First-principles data

Task: estimate the r2SCAN result for palladium replacing silver (Pd_Ag) (next to 12 Ag) in Cu2Ag3 in P4/mmm, no. 123 (substituted fraction x = 1/24).
Answer: lattice parameter a 2.861 angstrom, lattice parameter c 18.19 angstrom, mean dopant-site bond length (CN = 12) 2.875 angstrom and relative variation of the volume per atom -0.433 %

Q: What does PBEsol give for Zn6Co6Mg in C2/m, no. 12?
A: The lattice parameter a is 9.606 angstrom, the b-axis length is 8.302 angstrom and the lattice parameter c is 4.810 angstrom.

Q: What does r2SCAN give for silver replacing ruthenium (Ag_Ru) (next to 6 Cu and 6 Ru) in Cu3Ni2Ru2 in R3m, no. 160 (dopant: Ag, 12.5%)?
A: The lattice parameter a is 2.590 angstrom, the lattice parameter c is 43.58 angstrom, the mean dopant-site bond length (CN = 12) is 2.632 angstrom and the relative variation of the volume per atom is 0.889 %.

Task: estimate the r2SCAN result for PtCuSb in Cmce, no. 64.
Answer: lattice parameter a 5.394 angstrom, b-axis length 12.03 angstrom, lattice parameter c 6.511 angstrom, calculated density 11.96 g/cm3, mean nearest-neighbour (NN) spacing 2.641 angstrom and shortest interatomic distance d_min 2.619 angstrom

Task: estimate the r2SCAN result for K2RbI3 in P-3m1, no. 164.
Answer: lattice parameter a 5.084 angstrom and lattice parameter c 12.48 angstrom

Q: What does r2SCAN give for AuNi2PtSc4 in R-3m, no. 166?
A: The lattice parameter a is 4.589 angstrom, the lattice parameter c is 22.60 angstrom, the calculated density is 8.329 g/cm3, the mean nearest-neighbour (NN) spacing is 2.757 angstrom and the shortest interatomic distance d_min is 2.726 angstrom.

Q: What does r2SCAN give for La8SiGe5 in I-4, no. 82?
A: The lattice parameter a is 9.393 angstrom and the lattice parameter c is 9.384 angstrom.

Q: What does r2SCAN give for phosphorus replacing sulfur (P_S) in ZnCu2GeS2Te2 in C2, no. 5 (substituted fraction x = 1/8)?
A: The lattice parameter a is 12.61 angstrom, the b-axis length is 5.627 angstrom, the lattice parameter c is 5.633 angstrom, the mean dopant-site bond length (CN = 4) is 2.270 angstrom and the relative variation of the volume per atom is -0.067 %.

Task: estimate the r2SCAN result for Pd4HfScSi2 in Amm2, no. 38.
Answer: lattice parameter a 6.980 angstrom, b-axis length 3.731 angstrom and lattice parameter c 9.733 angstrom

Task: estimate the PBEsol result for Fe substituting for Ag (site 1 of 2) in 4H-Ag in P63/mmc (1 in 36) (remark: doubtful: the k-mesh, or the interpolation on it, may be too coarse).
Answer: lattice parameter a 2.849 angstrom and lattice parameter c 9.416 angstrom

Q: What does r2SCAN give for Al4Cu3PdLa2 in P-4m2, no. 115?
A: The lattice parameter a is 4.312 angstrom and the lattice parameter c is 10.19 angstrom.

Task: estimate the r2SCAN result for nickel replacing aluminum (Ni_Al) in AlCd2LiSe4 in I-4, no. 82 (substituted fraction x = 1/5).
Answer: lattice parameter a 5.888 angstrom, lattice parameter c 11.81 angstrom, mean dopant-site bond length (CN = 4) 2.348 angstrom and relative variation of the volume per atom -0.423 %

Task: estimate the r2SCAN result for silver replacing titanium (Ag_Ti) in Cu3Ti3O in Fd-3m, no. 227 (substituted fraction x = 1/12).
Answer: lattice parameter a 11.20 angstrom, mean dopant-site bond length (CN = 2) 2.487 angstrom and relative variation of the volume per atom 1.053 %

Task: estimate the r2SCAN result for Pt substituting for Cu (next to 2 Ag and 10 Cu) in NiAg2Cu5 in Pmmm (1 in 20).
Answer: lattice parameter a 2.689 angstrom, b-axis length 5.353 angstrom, lattice parameter c 7.185 angstrom, mean dopant-site bond length (CN = 12) 2.691 angstrom and relative variation of the volume per atom 0.760 %

Task: estimate the r2SCAN result for ruthenium replacing aluminum (Ru_Al) (site 1 of 3) in Al2Ti in Cmmm, no. 65 (substituted fraction x = 1/24).
Answer: lattice parameter a 3.912 angstrom, b-axis length 12.03 angstrom, lattice parameter c 3.984 angstrom, mean dopant-site bond length (CN = 12) 2.753 angstrom and relative variation of the volume per atom -0.582 %

Task: estimate the r2SCAN result for Al5Ni2Pt2Rh in P4/mmm, no. 123.
Answer: lattice parameter a 2.945 angstrom, lattice parameter c 15.13 angstrom, calculated density 9.431 g/cm3, mean nearest-neighbour (NN) spacing 2.553 angstrom and shortest interatomic distance d_min 2.500 angstrom

Task: estimate the r2SCAN result for Hg3CdTe4 in Amm2, no. 38.
Answer: lattice parameter a 4.652 angstrom, b-axis length 9.293 angstrom and lattice parameter c 13.12 angstrom

Q: What does r2SCAN give for Mn substituting for Cr in CrAl3 in I4/mmm (1 in 8)?
A: The lattice parameter a is 3.820 angstrom, the lattice parameter c is 8.023 angstrom, the mean dopant-site bond length (CN = 12) is 2.749 angstrom and the relative variation of the volume per atom is -0.360 %.

Task: estimate the r2SCAN+D3(BJ) result for WNbS2Te2 in Cm, no. 8.
Answer: lattice parameter a 27.20 angstrom, b-axis length 3.390 angstrom, lattice parameter c 5.882 angstrom, calculated density 7.321 g/cm3, mean nearest-neighbour (NN) spacing 2.520 angstrom and conventional-cell β 94.51 °

Task: estimate the r2SCAN result for scandium replacing zirconium (Sc_Zr) in AlPd9Zr2 in P4/mmm, no. 123 (substituted fraction x = 1/4).
Answer: lattice parameter a 3.970 angstrom, lattice parameter c 11.77 angstrom, mean dopant-site bond length (CN = 12) 2.816 angstrom and relative variation of the volume per atom -0.288 %

Task: estimate the r2SCAN+D3(BJ) result for sulfur replacing selenium (S_Se) (6-fold site) in Sb10Se3 in R-3m, no. 166 (substituted fraction x = 1/12).
Answer: lattice parameter a 4.221 angstrom, lattice parameter c 73.81 angstrom, mean dopant-site bond length (CN = 6) 2.956 angstrom and relative variation of the volume per atom -0.341 %

Task: estimate the r2SCAN result for Mo2W3Ge2Si8 in C2/m, no. 12.
Answer: lattice parameter a 7.883 angstrom, b-axis length 4.571 angstrom and lattice parameter c 12.08 angstrom

Q: What does r2SCAN+rVV10 give for cobalt replacing sulfur (Co_S) (site 1 of 3) in ZrS3 in P2_1/m, no. 11 (substituted fraction x = 1/24)?
A: The lattice parameter a is 5.116 angstrom, the b-axis length is 3.640 angstrom, the lattice parameter c is 9.011 angstrom, the average distance from the dopant site to its nearest neighbor is 2.225 angstrom and the relative variation of the volume per atom is -0.490 %.

Q: What does r2SCAN give for Al6Ga2Fe in P-62m, no. 189?
A: The lattice parameter a is 6.997 angstrom, the lattice parameter c is 3.260 angstrom, the calculated density is 4.291 g/cm3, the mean nearest-neighbour (NN) spacing is 2.509 angstrom and the shortest interatomic distance d_min is 2.422 angstrom.